Simulation summary

Crystal, Space group, System, Method, Remark, Result
monoclinic SnBaS₃, "C2/m, No. 12", -, SevenNet-l3i5 (machine-learned potential), without LO-TO splitting, highest zone-center phonon frequency 330 cm⁻¹
tetragonal Lu₂Ba₃S₆, "I4/mmm, No. 139", -, DFT-r2SCAN, without LO-TO splitting, highest zone-center phonon frequency 360 cm⁻¹
orthorhombic Ga₃Ir₃Ti₂HfMg₃, "Imm2, No. 44", -, DFT-HSE06, -, formation energy -0.68 eV per atom
cubic AlCo₄Nb, "F4̄3m, No. 216", -, DFT (LDA), -, formation energy -0.29 eV per atom
IrPd3, I4/mmm, -, DFT (LDA), doubtful: it includes the strain energy of another functional's geometry, formation energy 0.15 eV per atom
monoclinic ZnHg₂STe₂, "Cm, No. 8", -, DFT-PBEsol, without LO-TO splitting, highest zone-center phonon frequency 294 cm⁻¹
orthorhombic Al₂BaGe₂, "Fmmm, No. 69", -, DFT-HSE06, doubtful: it relaxed to a cell whose proportions differ from the given one's by over 8%, calculated band gap 0.00 eV
hexagonal Au₃Ru, "P6̄m2, No. 187", -, DFT-HSE06, -, calculated band gap 0.00 eV
trigonal ZnLiRbF₆, "P312, No. 149", -, WC, -, volume 15.8 Å³ per atom
tetragonal ZnLa₂Ca, "P4/mmm, No. 123", "(100) biaxial strain, ε = +0.8%", PET-OMat-S (machine-learned potential), without LO-TO splitting, highest zone-center phonon frequency 133 cm⁻¹
orthorhombic AlGaAg₂O₄, "Pnnm, No. 58", -, DFT-PBEsol, -, shear modulus (Hill average) 56.35 GPa; Young's modulus (Hill average) 151.6 GPa; Poisson's ratio (Hill average) 0.345; longitudinal speed of sound in a polycrystal 5.907 km/s; transverse speed of sound in a polycrystal 2.872 km/s
rhombohedral HfCaSb₂, "R3m, No. 160", -, MS0, -, volume 28.1 Å³ per atom